HSE predicts that Ta substituting for V (site 1 of 3) in NbV3O10 (Pm) (16.7% Ta) has a calculated largest energy gap near the Fermi level of 3.214 eV and a calculated energy of the lowest unoccupied state relative to the highest occupied state of 3.214 eV.

MS-B86bl predicts that Mn substituting for Fe in FeAl6 (Cmcm) (1 in 4) (remark: doubtful: it includes the strain energy of another functional's geometry) has a ΔE_sub of 0.15 eV.

LDA gives substitutional yttrium on the zirconium site (YZr) (11-fold site) in AsBi2Zr6 (P31m) (1 of 18 replaced) a near-Fermi-level density of states (DOS, window half-width ≈ 0.4 eV) of 0.820 states/eV per atom.

r²SCAN predicts that a neutral palladium vacancy (VPd) in Au5Pd2Zn (Pbam) (32 atoms/cell) has a near-Fermi-level density of states (DOS, window half-width ≈ 0.4 eV) of 0.280 states/eV per atom.

N12 predicts that substitutional copper on the nickel site (CuNi) in Mn3Ni2O8 (C2/m) (1 of 8 replaced) has a cell spin magnetic moment of 21 Bohr magnetons and a largest local magnetic moment (spin contribution) of 2.567 Bohr magnetons.

r2SCAN+rVV10 gives O substituting for F (next to 1 Co) in BiCo2F9 (P321) (1 in 27) (remark: not the ground state; doubtful: the cells may differ in a second way, such as a distortion that only some of them made, so their differences needn't come from the stated change) a near-Fermi-level density of states (DOS, window half-width ≈ 0.4 eV) of 0.070 states/eV per atom and a degree of spin polarisation around E_F of -75.42 %.

HSE gives FePt3 (0001) (P63/mmc) (film thickness 8.9 Å) a WF of 5.39 eV.

DD-r2SCANH predicts that Al2B5N7 (C2) has a calculated largest energy gap near the Fermi level of 5.854 eV and a calculated energy of the lowest unoccupied state relative to the highest occupied state of 5.854 eV.

optB88-vdW gives Sc6PtTe2 (P31m) a near-Fermi-level density of states (DOS, window half-width ≈ 0.4 eV) of 1.120 states/eV per atom.

GGA-PBEsol gives Mg2PtSr (R3m) an enthalpy of formation of -0.47 eV per atom.

HSE predicts that ordered In0.5Ga0.5As (Cmmm) has a ρ_calc of 5.145 g/cm3, an average nearest-neighbor distance ⟨d_NN⟩ of 2.512 Å, a cell length a of 10.08 Å, a b-axis length of 10.21 Å, a c-axis lattice parameter of 12.58 Å and a mean As–neighbor distance (4 nearest neighbors) of 2.560 Å.

v2-sregTM gives Cu substituting for Mo in α-MoB2 (P6/mmm) (12.5% Cu) a near-Fermi-level density of states (DOS, window half-width ≈ 0.4 eV) of 0.453 states/eV per atom.

HSE gives substitutional potassium on the barium site (KBa) in BaIrRhSn2 (I-4m2) (1 of 5 replaced) a near-Fermi-level density of states (DOS, window half-width ≈ 0.4 eV) of 0.265 states/eV per atom.

r2SCAN+SOC gives Mg3ZnAl3 (P63/m) (remark: doubtful) a near-Fermi-level density of states (DOS, window half-width ≈ 0.4 eV) of 0.350 states/eV per atom.

N12-SX gives CsLaTe2 (C2/m) a calculated band-gap energy of 2.26 eV.

GGA-PBEsol predicts that a neutral native barium interstitial (Ba_i) in BaCaFeO6Sr (F-43m) (30 atoms/cell) has a near-Fermi-level density of states (DOS, window half-width ≈ 0.4 eV) of 0.320 states/eV per atom, a degree of spin polarisation around E_F of -25.92 %, a cell spin magnetic moment of 10 Bohr magnetons and a largest local magnetic moment (spin contribution) of 2.163 Bohr magnetons.